Relaxed structures from a DFT study of these cases:
- an S vacancy with added F near the interface of amorphous Al2O3 on monolayer MoS2
- an S vacancy near the interface of amorphous Al2O3 on monolayer MoS2

They can include metastable forms and reference structures, such as a clean host or a free molecule. Learned potentials proposed many of the starting structures, and made any amorphous part.

A periodic cell (Al60FH8Mo16O94S31, charge -3), relaxed in r2SCAN+rVV10:
210
Lattice="12.6898 0 0 0 10.9897 0 0 0 19.6064" pbc="T T T"
S 2.101 4.473 1.501
S 3.72 7.246 1.473
S 0.485 7.273 1.47
S 2.168 9.996 1.535
S 5.342 10.054 1.505
S 0.514 1.761 1.629
S 3.729 1.786 1.563
S 6.883 1.803 1.591
S 10.04 1.779 1.59
S 8.44 4.536 1.615
S 11.62 4.518 1.559
S 9.999 7.279 1.578
S 8.458 10.014 1.585
S 11.601 10.013 1.581
S 5.299 4.64 1.685
S 6.786 7.225 1.689
Mo 2.102 6.345 2.936
Mo 3.857 9.041 3.007
Mo 2.146 0.842 3.101
Mo 11.63 0.843 3.143
Mo 5.302 0.856 3.124
Mo 8.459 0.855 3.144
Mo 0.533 3.616 3.121
Mo 3.686 3.618 3.121
Mo 10.05 3.618 3.143
Mo 11.634 6.37 3.087
Mo 0.53 9.06 3.071
Mo 6.86 9.137 3.141
Mo 10.049 9.105 3.147
Mo 6.886 3.597 3.182
Mo 8.475 6.351 3.175
Mo 5.075 6.497 3.299
S 2.143 4.62 4.634
S 11.656 4.567 4.649
S 0.628 7.245 4.611
S 2.213 9.891 4.566
S 0.558 1.76 4.679
S 3.701 1.766 4.655
S 6.87 1.753 4.722
S 10.061 1.777 4.686
S 5.255 4.524 4.724
S 8.47 4.523 4.727
S 6.881 7.296 4.743
S 10.083 7.28 4.7
S 5.278 9.977 4.712
S 8.46 10.017 4.707
S 11.681 9.989 4.677
F 4.157 7.025 5.121
H 2.065 10.707 6.528
H 8.247 7.099 6.768
H 8.811 1.518 6.91
H 3.139 2.295 7.262
O 11.336 3.475 7.316
O 2.191 2.625 7.37
O 2.201 10.917 7.476
O 9.29 1.512 7.746
O 11.63 6.519 7.731
O 8.485 6.92 7.699
O 10.501 9.123 7.733
O 12.252 0.63 7.823
O 4.697 2.051 7.803
O 0.697 8.874 7.891
Al 11.041 1.953 7.993
O 6.675 4.548 8.039
O 3.894 4.814 8.038
Al 11.993 4.809 8.142
O 1.055 5.316 8.06
Al 1.235 1.327 8.23
Al 10.203 7.501 8.168
Al 11.956 9.864 8.22
Al 0.717 7.11 8.27
O 2.693 7.575 8.317
Al 5.267 3.614 8.367
Al 2.266 4.103 8.365
Al 2.449 9.37 8.431
O 4.528 9.912 8.416
Al 7.117 6.089 8.581
O 5.618 7.154 8.562
Al 5.159 0.613 8.665
Al 3.966 6.442 8.686
O 6.819 1.078 9.148
O 0.447 2.73 9.254
Al 5.502 8.743 9.333
Al 8.566 1.417 9.396
O 2.255 1.101 9.686
O 10.637 1.918 9.76
O 11.56 4.714 9.88
O 10.087 7.147 9.883
O 0.2 7.269 10.001
O 12.002 9.928 10.033
O 2.674 3.814 10.065
O 5.271 3.426 10.187
O 6.851 9.341 10.244
O 2.116 9.646 10.222
O 9.288 10.975 10.172
O 7.568 6.189 10.306
O 4.819 0.57 10.481
O 3.731 6.174 10.472
Al 1.676 2.503 10.604
O 7.998 2.561 10.649
Al 11.792 3.048 10.635
Al 11.511 6.296 10.718
Al 11.04 0.252 10.773
Al 6.184 1.934 10.838
Al 3.094 0.144 10.911
O 4.613 8.592 10.851
Al 0.535 8.81 10.884
Al 4.013 4.477 11.076
Al 8.18 10.06 11.117
Al 8.928 7.098 11.296
O 12.448 1.178 11.386
Al 3.401 7.561 11.58
Al 5.587 9.943 11.732
O 0.549 3.302 11.812
Al 6.819 5.594 11.779
O 9.15 8.787 11.831
O 7.017 0.16 12.009
O 10.57 3.43 12.034
O 2.544 1.673 12.1
Al 8.831 3.109 12.066
O 10.213 6.149 12.081
O 1.742 7.914 12.105
O 5.292 4.978 12.315
O 12.552 5.701 12.263
O 12.043 8.429 12.338
O 3.868 10.354 12.386
O 10.539 10.8 12.51
O 5.825 2.281 12.616
O 2.883 4.366 12.591
O 7.689 4.299 12.666
O 7.735 6.776 12.732
Al 0.672 1.61 12.851
Al 10.524 9.093 13.031
Al 1.016 4.452 13.09
Al 10.947 4.87 13.068
Al 0.458 7.166 13.129
O 8.777 1.793 13.207
O 4.007 7.143 13.241
O 6.18 9.01 13.168
Al 7.042 1.239 13.614
Al 3.183 2.707 13.613
O 1.337 0.042 13.672
Al 10.285 1.052 13.704
Al 6.027 3.81 13.723
Al 3.081 10.802 13.829
Al 3.45 5.581 13.958
O 11.966 1.557 14.089
O 1.454 2.859 14.127
Al 8.112 5.689 14.079
O 1.592 5.87 14.124
Al 4.893 8.37 14.156
O 12.182 4.345 14.317
O 9.629 4.739 14.291
O 4.272 3.894 14.525
O 9.445 8.617 14.465
O 3.706 1.26 14.608
O 12.128 7.149 14.675
O 6.834 2.6 14.815
O 6.553 5.244 14.772
Al 7.472 9.137 14.755
O 6.932 10.893 14.801
O 3.639 9.485 14.888
O 11.666 9.76 14.908
Al 0.241 10.94 15.045
O 9.752 0.447 15.222
Al 12.573 2.816 15.394
O 6.011 8.265 15.499
Al 0.035 5.63 15.674
O 3.75 6.013 15.687
O 8.453 6.53 15.7
Al 10.088 7.135 15.777
Al 9.871 4.338 16.035
Al 12.536 8.368 15.994
O 1.169 9.58 16.041
Al 10.036 9.811 16.023
O 0.507 1.262 16.233
O 10.783 2.819 16.246
Al 4.069 1.4 16.361
Al 4.242 4.419 16.431
O 10.98 5.67 16.379
O 8.249 9.613 16.415
O 0.647 4.104 16.509
Al 2.873 9.524 16.481
Al 6.96 2.734 16.585
Al 7.035 5.474 16.558
O 0.975 6.96 16.647
Al 7.054 0.002 16.658
Al 9.829 1.395 16.703
O 3.283 2.913 16.763
O 8.288 4.108 16.757
O 10.89 8.344 16.763
O 5.716 1.29 16.853
O 5.833 4.075 17.002
Al 2.692 6.642 16.99
O 8.132 1.431 17.141
O 2.991 0.178 17.154
Al 5.566 8.078 17.199
O 3.638 8.156 17.297
O 10.573 10.98 17.467
Al 1.951 3.73 17.614
O 6.289 6.624 17.631
Al 1.354 0.761 17.683
O 5.959 9.769 17.715
O 2.946 5.138 17.847
H 11.321 10.803 18.073
O 0.373 10.624 18.517
O 1.48 2.317 18.568
H 5.656 10.099 18.577
H 0.593 10.264 19.384
H 1.071 2.285 19.476

A periodic cell (Al60FH8Mo16O94S31, charge -4, net moment 1 μB), relaxed in r2SCAN+rVV10:
210
Lattice="12.6898 0 0 0 10.9897 0 0 0 19.6064" pbc="T T T"
S 3.906 1.737 1.493
S 0.668 7.16 1.502
S 3.858 7.177 1.509
S 2.216 9.97 1.518
S 5.479 9.986 1.48
S 0.659 1.688 1.647
S 7.055 1.727 1.565
S 10.199 1.726 1.577
S 2.266 4.473 1.583
S 5.456 4.508 1.61
S 8.621 4.472 1.609
S 11.786 4.465 1.589
S 7.028 7.18 1.584
S 10.177 7.194 1.615
S 8.613 9.949 1.583
S 11.742 9.926 1.616
Mo 3.892 9.038 2.947
Mo 2.37 0.844 3.092
Mo 5.446 0.799 3.087
Mo 8.627 0.804 3.136
Mo 0.676 3.54 3.139
Mo 3.872 3.502 3.12
Mo 7.044 3.534 3.145
Mo 11.825 6.309 3.145
Mo 2.238 6.371 3.096
Mo 5.423 6.37 3.15
Mo 0.644 8.928 3.11
Mo 7.002 9.03 3.109
Mo 11.736 0.776 3.151
Mo 10.204 3.542 3.156
Mo 8.59 6.287 3.173
Mo 10.174 9.03 3.166
S 2.29 4.494 4.635
S 2.316 9.876 4.572
S 5.373 9.89 4.632
S 0.703 1.666 4.672
S 3.902 1.695 4.686
S 7.019 1.688 4.693
S 10.204 1.712 4.712
S 8.612 4.45 4.72
S 5.433 4.478 4.659
S 11.813 4.482 4.679
F 3.866 6.717 4.697
S 10.194 7.201 4.719
S 8.573 9.95 4.694
S 11.802 9.93 4.693
S 0.733 7.205 4.766
S 6.992 7.246 4.755
H 2.084 10.731 6.516
H 8.21 7.087 6.754
H 8.734 1.503 6.904
H 3.098 2.308 7.242
O 11.263 3.492 7.346
O 2.158 2.637 7.377
O 2.165 10.928 7.478
O 9.221 1.508 7.738
O 11.591 6.53 7.747
O 8.445 6.929 7.697
O 12.208 0.645 7.83
O 4.663 2.067 7.832
O 10.454 9.139 7.757
O 0.657 8.887 7.909
Al 10.972 1.948 7.958
O 6.642 4.558 8.067
O 3.861 4.832 8.052
Al 11.952 4.819 8.144
O 1.017 5.325 8.069
Al 1.194 1.338 8.22
Al 10.158 7.511 8.161
Al 11.916 9.879 8.213
Al 0.669 7.12 8.255
O 2.663 7.589 8.315
Al 5.231 3.629 8.382
Al 2.23 4.115 8.365
Al 2.402 9.382 8.425
O 4.501 9.924 8.421
Al 7.085 6.105 8.582
O 5.578 7.165 8.57
Al 5.123 0.624 8.673
Al 3.924 6.455 8.707
O 6.779 1.084 9.169
O 0.417 2.748 9.256
Al 5.465 8.756 9.34
Al 8.528 1.43 9.398
O 2.208 1.109 9.691
O 10.591 1.924 9.745
O 11.522 4.726 9.886
O 10.045 7.159 9.884
O 0.165 7.278 10.002
O 11.965 9.943 10.035
O 2.641 3.828 10.069
O 5.233 3.441 10.205
O 2.081 9.652 10.225
O 9.243 10.987 10.18
O 7.527 6.21 10.312
O 6.812 9.351 10.256
O 4.778 0.575 10.493
O 3.688 6.19 10.488
Al 1.639 2.518 10.602
Al 11.753 3.054 10.62
O 7.959 2.575 10.654
Al 11.471 6.309 10.713
Al 10.997 0.265 10.767
Al 6.146 1.946 10.845
Al 3.05 0.153 10.914
O 4.575 8.604 10.858
Al 0.493 8.82 10.878
Al 3.973 4.49 11.086
Al 8.139 10.073 11.126
Al 8.891 7.113 11.298
O 12.397 1.199 11.387
Al 3.359 7.581 11.59
Al 5.543 9.959 11.738
O 0.51 3.315 11.812
Al 6.779 5.609 11.782
O 9.112 8.8 11.838
O 6.977 0.172 12.02
O 10.53 3.44 12.031
O 2.504 1.688 12.103
Al 8.791 3.124 12.069
O 10.172 6.159 12.082
O 1.699 7.93 12.112
O 5.252 4.997 12.323
O 12.511 5.715 12.265
O 12.001 8.443 12.339
O 3.82 10.363 12.395
O 10.497 10.816 12.511
O 5.784 2.294 12.623
O 2.842 4.382 12.598
O 7.648 4.313 12.667
O 7.696 6.79 12.736
Al 0.626 1.629 12.85
Al 10.488 9.112 13.04
Al 0.973 4.466 13.091
Al 10.907 4.88 13.066
Al 0.413 7.18 13.131
O 8.735 1.809 13.211
O 6.134 9.025 13.176
O 3.963 7.162 13.252
Al 7.001 1.255 13.623
Al 3.139 2.723 13.621
O 1.292 0.06 13.671
Al 10.244 1.068 13.705
Al 5.981 3.826 13.73
Al 3.036 10.82 13.837
Al 3.405 5.597 13.969
O 11.922 1.576 14.09
O 1.41 2.875 14.129
Al 8.071 5.702 14.082
O 1.548 5.883 14.127
Al 4.847 8.39 14.169
O 12.14 4.358 14.319
O 9.587 4.749 14.291
O 4.226 3.911 14.532
O 9.401 8.632 14.47
O 3.66 1.278 14.617
O 12.086 7.164 14.676
O 6.793 2.617 14.819
O 6.511 5.261 14.772
Al 7.427 9.155 14.765
O 6.887 10.909 14.81
O 3.596 9.508 14.899
O 11.62 9.776 14.902
Al 0.201 10.952 15.049
O 9.706 0.464 15.222
Al 12.533 2.829 15.4
O 5.965 8.29 15.511
Al 12.683 5.643 15.678
O 3.702 6.03 15.696
O 8.411 6.543 15.701
Al 10.044 7.151 15.78
Al 9.826 4.352 16.038
Al 12.495 8.38 15.998
O 1.128 9.586 16.024
Al 9.993 9.829 16.028
O 0.465 1.274 16.235
O 10.738 2.833 16.247
Al 4.015 1.417 16.377
O 10.935 5.685 16.377
O 8.207 9.63 16.419
O 0.607 4.119 16.512
Al 4.186 4.438 16.453
Al 2.825 9.544 16.494
Al 6.912 2.747 16.591
Al 6.987 5.487 16.56
O 0.93 6.973 16.648
Al 7.005 0.014 16.673
Al 9.783 1.409 16.709
O 3.231 2.93 16.774
O 8.241 4.122 16.756
O 10.848 8.36 16.762
O 5.668 1.305 16.85
O 5.785 4.089 16.999
Al 2.645 6.66 17.007
O 8.085 1.445 17.141
O 2.932 0.198 17.159
Al 5.52 8.098 17.214
O 3.593 8.173 17.3
O 10.53 0.003 17.464
Al 1.899 3.743 17.64
O 6.238 6.637 17.625
Al 1.296 0.782 17.706
O 5.919 9.784 17.735
O 2.902 5.151 17.848
H 11.294 10.82 18.055
O 0.306 10.611 18.478
O 1.403 2.337 18.577
H 5.692 10.07 18.641
H 0.426 10.29 19.381
H 1.072 2.269 19.533

A periodic cell (Al60FH8Mo16O94S31, charge -3), relaxed in r2SCAN+rVV10:
210
Lattice="12.6898 0 0 0 10.9897 0 0 0 19.6064" pbc="T T T"
S 5.158 4.606 1.446
S 3.54 7.354 1.369
S 3.569 1.875 1.506
S 6.741 1.878 1.509
S 9.914 1.878 1.538
S 8.316 4.634 1.522
S 11.485 4.627 1.535
S 1.931 4.662 1.54
S 6.715 7.372 1.488
S 9.877 7.392 1.514
S 8.338 10.128 1.511
S 5.166 10.153 1.46
S 0.369 1.896 1.608
S 0.422 7.323 1.571
S 2.066 10.057 1.584
S 11.491 10.11 1.552
Mo 3.577 3.725 3.04
Mo 5.032 6.44 2.951
Mo 3.794 9.053 3.02
Mo 6.723 9.247 3.046
Mo 11.491 0.945 3.114
Mo 1.996 0.969 3.07
Mo 5.154 0.964 3.063
Mo 8.316 0.959 3.075
Mo 0.363 3.735 3.126
Mo 6.723 3.712 3.054
Mo 9.898 3.721 3.088
Mo 2.106 6.513 3.093
Mo 8.29 6.47 3.06
Mo 11.435 6.452 3.075
Mo 0.371 9.167 3.095
Mo 9.907 9.213 3.097
S 2.091 10.03 4.526
S 3.577 1.89 4.598
S 6.723 1.887 4.629
S 9.895 1.883 4.634
S 8.287 4.642 4.623
S 2.032 4.672 4.648
S 5.103 4.686 4.601
S 11.463 4.66 4.643
S 0.395 7.327 4.617
S 6.604 7.373 4.586
S 9.855 7.383 4.648
S 8.3 10.121 4.635
S 0.411 1.867 4.66
F 3.124 7.509 4.722
S 5.188 10.097 4.681
S 11.508 10.103 4.667
H 2.103 10.67 6.533
H 8.364 6.966 6.752
H 8.906 1.502 6.907
H 3.173 2.267 7.258
O 11.392 3.442 7.323
O 2.228 2.593 7.38
O 2.253 10.877 7.483
O 11.669 6.488 7.744
O 8.536 6.86 7.705
O 12.307 0.595 7.84
O 9.358 1.477 7.758
O 4.736 2.015 7.814
O 10.545 9.089 7.751
O 0.742 8.84 7.907
Al 11.107 1.925 8.018
O 6.704 4.515 8.043
O 3.927 4.782 8.059
O 1.096 5.286 8.079
Al 1.289 1.286 8.242
Al 12.033 4.78 8.153
Al 10.247 7.469 8.188
Al 12.001 9.831 8.237
Al 0.759 7.079 8.287
O 2.741 7.538 8.337
Al 5.301 3.576 8.385
Al 2.297 4.063 8.389
Al 2.494 9.335 8.443
O 4.577 9.873 8.429
Al 7.158 6.049 8.594
O 5.655 7.115 8.578
Al 5.204 0.578 8.674
Al 4.001 6.402 8.731
O 6.865 1.04 9.154
O 0.496 2.699 9.266
Al 8.611 1.38 9.399
Al 5.548 8.707 9.351
O 2.304 1.066 9.699
O 10.692 1.886 9.781
O 11.602 4.684 9.893
O 10.128 7.117 9.901
O 0.242 7.237 10.017
O 12.047 9.894 10.049
O 2.717 3.775 10.086
O 5.314 3.389 10.204
O 2.163 9.611 10.236
O 9.335 10.943 10.184
O 7.61 6.154 10.317
O 6.899 9.302 10.259
O 4.866 0.533 10.492
O 3.77 6.136 10.505
Al 1.717 2.461 10.623
O 8.045 2.524 10.656
Al 11.838 3.022 10.652
Al 11.553 6.265 10.735
Al 11.091 0.222 10.789
Al 3.142 0.109 10.926
Al 6.231 1.894 10.852
O 4.659 8.553 10.868
Al 0.58 8.777 10.9
Al 4.056 4.435 11.1
Al 8.228 10.028 11.13
Al 8.97 7.068 11.315
O 12.508 1.14 11.399
Al 3.446 7.529 11.606
Al 5.633 9.907 11.749
O 0.592 3.27 11.828
Al 6.864 5.556 11.792
O 9.196 8.756 11.85
O 7.062 0.126 12.02
O 10.614 3.398 12.048
O 2.589 1.638 12.117
Al 8.875 3.073 12.075
O 10.255 6.115 12.096
O 1.786 7.883 12.124
O 5.338 4.94 12.33
O 12.594 5.669 12.278
O 12.087 8.396 12.354
O 3.914 10.319 12.401
O 10.587 10.771 12.524
O 5.871 2.246 12.63
O 2.926 4.331 12.612
O 7.735 4.264 12.678
O 7.776 6.741 12.744
Al 0.718 1.575 12.87
Al 1.058 4.419 13.107
Al 10.988 4.838 13.084
Al 0.5 7.133 13.146
Al 10.572 9.065 13.053
O 8.82 1.758 13.219
O 6.224 8.976 13.186
O 4.052 7.109 13.264
Al 7.087 1.206 13.63
Al 3.225 2.675 13.633
O 1.382 0.008 13.691
Al 10.328 1.02 13.72
Al 6.07 3.776 13.739
Al 3.126 10.77 13.844
Al 3.491 5.548 13.981
O 12.008 1.526 14.103
O 1.496 2.825 14.144
Al 8.155 5.657 14.094
O 1.634 5.837 14.139
Al 4.938 8.338 14.177
O 12.224 4.312 14.332
O 9.671 4.707 14.307
O 4.315 3.861 14.544
O 9.486 8.586 14.483
O 3.75 1.228 14.625
O 12.172 7.117 14.691
O 6.879 2.566 14.831
O 6.597 5.21 14.785
Al 7.517 9.105 14.774
O 6.977 10.86 14.818
O 3.683 9.454 14.905
O 11.707 9.726 14.917
Al 0.285 10.905 15.063
O 9.794 0.415 15.238
Al 12.614 2.783 15.409
O 6.057 8.233 15.517
Al 0.077 5.598 15.69
O 3.788 5.977 15.709
O 8.493 6.498 15.715
Al 10.128 7.103 15.796
Al 12.579 8.333 16.011
Al 10.078 9.779 16.041
Al 9.913 4.306 16.051
O 1.21 9.545 16.055
O 0.548 1.228 16.248
O 10.825 2.787 16.261
Al 4.11 1.367 16.38
O 11.021 5.638 16.395
O 8.292 9.581 16.434
O 0.688 4.073 16.522
Al 4.282 4.386 16.455
Al 2.914 9.493 16.498
Al 7.002 2.701 16.602
Al 7.075 5.441 16.573
Al 9.871 1.363 16.721
O 1.016 6.926 16.665
Al 7.095 10.959 16.678
O 3.321 2.879 16.782
O 8.329 4.075 16.773
O 10.933 8.312 16.779
O 5.758 1.257 16.868
O 5.875 4.041 17.017
Al 2.733 6.61 17.017
O 3.03 0.148 17.171
O 8.174 1.399 17.157
Al 5.609 8.047 17.218
O 3.682 8.125 17.31
O 10.618 10.948 17.481
Al 1.989 3.699 17.63
O 6.324 6.588 17.644
Al 1.393 0.734 17.703
O 5.999 9.74 17.732
O 2.988 5.102 17.868
H 11.359 10.769 18.096
O 0.411 10.596 18.534
O 1.507 2.293 18.585
H 5.662 10.085 18.576
H 0.661 10.23 19.393
H 1.03 2.287 19.463

A periodic cell (Al60FH8Mo16O94S31, charge +1), relaxed in r2SCAN+rVV10:
210
Lattice="12.6898 0 0 0 10.9897 0 0 0 19.6064" pbc="T T T"
S 3.68 1.547 1.532
S 6.849 1.536 1.543
S 2.067 4.288 1.54
S 5.284 4.286 1.516
S 8.439 4.268 1.548
S 11.612 4.267 1.543
S 0.507 6.998 1.49
S 3.688 7.016 1.473
S 6.852 6.995 1.516
S 10.012 7.021 1.534
S 2.126 9.785 1.508
S 5.249 9.786 1.513
S 8.431 9.769 1.534
S 11.583 9.77 1.54
S 0.482 1.549 1.614
S 10.019 1.525 1.552
Mo 2.103 6.121 3.037
Mo 5.256 6.108 3.049
Mo 0.518 8.841 3.046
Mo 3.689 8.836 3.037
Mo 2.104 0.618 3.094
Mo 5.258 0.619 3.095
Mo 8.426 0.608 3.103
Mo 11.601 0.601 3.115
Mo 0.508 3.387 3.139
Mo 3.68 3.393 3.085
Mo 6.844 3.366 3.108
Mo 10.027 3.362 3.11
Mo 8.431 6.101 3.1
Mo 11.615 6.112 3.08
Mo 6.83 8.842 3.072
Mo 10.015 8.849 3.101
F 3.681 7.026 4.278
S 3.68 1.55 4.643
S 2.119 4.349 4.649
S 5.248 4.317 4.646
S 0.546 7.026 4.616
S 6.806 7.018 4.633
S 10.028 7.021 4.649
S 2.113 9.718 4.585
S 5.235 9.743 4.628
S 11.631 9.742 4.647
S 0.512 1.526 4.672
S 6.838 1.527 4.664
S 10.017 1.521 4.664
S 8.436 4.274 4.671
S 11.604 4.311 4.654
S 8.414 9.755 4.654
H 1.835 10.602 6.599
H 8.314 7.002 6.775
H 9.142 2.357 7.227
H 3.235 2.363 7.292
O 2.256 2.663 7.311
O 11.337 3.579 7.336
O 2.272 10.919 7.4
O 10.531 9.192 7.626
O 11.632 6.638 7.678
O 8.501 6.928 7.72
O 12.347 0.678 7.814
O 4.711 2.07 7.753
O 0.74 8.941 7.834
O 9.481 1.765 7.907
O 6.626 4.593 7.997
O 1.054 5.381 8.038
O 3.83 4.815 8.1
Al 11.982 4.954 8.12
Al 1.356 1.336 8.183
Al 11.324 2.11 8.239
Al 10.211 7.605 8.188
Al 11.979 9.915 8.207
Al 0.767 7.19 8.288
O 2.718 7.607 8.286
Al 5.23 3.638 8.4
O 4.53 9.925 8.429
Al 2.163 4.074 8.459
Al 2.526 9.412 8.458
Al 7.103 6.107 8.617
O 5.596 7.167 8.582
Al 5.143 0.648 8.694
Al 3.935 6.443 8.763
O 6.81 1.121 9.119
O 0.487 2.788 9.125
Al 8.522 1.46 9.393
Al 5.516 8.761 9.375
O 2.359 1.137 9.632
O 11.552 4.904 9.856
O 10.085 7.289 9.896
O 10.919 1.987 9.999
O 0.235 7.363 9.992
O 12.002 9.94 9.991
O 9.359 0.105 10.153
O 5.223 3.419 10.191
O 2.578 3.784 10.152
O 6.884 9.39 10.235
O 2.159 9.685 10.221
O 7.583 6.231 10.318
O 4.844 0.58 10.502
O 3.669 6.195 10.518
Al 1.558 2.391 10.626
O 7.999 2.626 10.642
Al 11.707 3.39 10.739
Al 11.234 0.331 10.819
Al 11.515 6.489 10.761
Al 3.109 0.186 10.949
Al 6.181 1.961 10.867
O 4.649 8.595 10.9
Al 0.575 8.902 10.898
Al 3.954 4.48 11.103
Al 8.225 10.163 11.075
Al 8.908 7.208 11.319
O 0.211 0.911 11.382
Al 3.411 7.59 11.641
O 0.45 3.271 11.824
Al 6.81 5.663 11.792
O 9.148 8.896 11.849
Al 5.618 9.989 11.755
O 7.041 0.227 11.993
O 2.597 1.71 12.134
Al 8.801 3.178 12.08
O 10.505 3.627 12.061
O 10.223 6.314 12.111
O 1.752 7.983 12.138
O 12.55 5.749 12.247
O 5.29 5.005 12.281
O 12.038 8.46 12.3
O 3.893 10.386 12.424
O 10.642 10.884 12.499
O 5.852 2.327 12.632
O 2.844 4.425 12.636
O 7.68 4.374 12.704
O 7.711 6.855 12.745
Al 0.755 1.567 12.915
Al 10.54 9.16 13.021
Al 0.979 4.471 13.086
Al 10.918 5.032 13.117
Al 0.453 7.218 13.13
O 8.805 1.853 13.212
O 6.191 9.073 13.202
O 3.996 7.166 13.327
Al 7.064 1.295 13.627
Al 3.193 2.749 13.607
Al 10.305 1.099 13.711
Al 6.065 3.869 13.692
O 1.408 0.074 13.819
Al 3.144 10.864 13.883
Al 3.36 5.636 14.024
O 11.992 1.593 14.082
O 1.459 2.9 14.129
Al 8.075 5.802 14.123
O 1.536 5.922 14.146
Al 4.897 8.431 14.177
O 12.159 4.4 14.307
O 9.616 4.898 14.333
O 4.316 3.934 14.482
O 9.457 8.699 14.473
O 3.736 1.342 14.66
O 12.081 7.201 14.661
O 6.858 2.671 14.832
O 6.525 5.31 14.826
Al 7.474 9.188 14.763
O 6.939 10.955 14.812
O 3.636 9.527 14.944
O 11.708 9.797 14.912
Al 0.236 0.022 15.11
O 9.774 0.48 15.223
Al 12.579 2.886 15.382
O 6.014 8.282 15.512
Al 0.049 5.697 15.662
O 8.432 6.644 15.742
O 3.619 5.907 15.834
Al 10.107 7.182 15.772
Al 9.902 4.407 16.047
Al 12.526 8.429 15.984
Al 10.022 9.847 16.025
O 10.792 2.876 16.225
Al 4.429 4.38 16.242
O 0.487 1.351 16.271
O 1.116 9.701 16.271
Al 4.08 1.491 16.41
O 11.002 5.732 16.413
O 8.24 9.674 16.44
O 0.669 4.168 16.476
Al 2.866 9.572 16.524
Al 7.019 2.812 16.597
Al 7.083 5.574 16.615
O 0.959 7.064 16.617
Al 7.065 0.075 16.651
Al 9.845 1.456 16.682
O 3.355 3.069 16.827
O 8.331 4.194 16.796
O 10.888 8.404 16.779
O 5.732 1.37 16.898
O 5.903 4.144 17.073
Al 2.623 6.663 17.13
O 3.017 0.25 17.208
O 8.158 1.497 17.153
Al 5.563 8.133 17.203
O 3.627 8.191 17.347
O 10.576 0.062 17.489
Al 1.961 3.871 17.614
Al 1.356 0.813 17.679
O 6.312 6.709 17.714
O 5.943 9.848 17.702
H 11.312 10.94 18.11
O 2.572 5.345 18.244
H 5.353 10.328 18.293
O 1.519 2.398 18.56
H 0.446 9.902 18.737
O 0.427 10.859 18.797
H 0.985 2.413 19.371
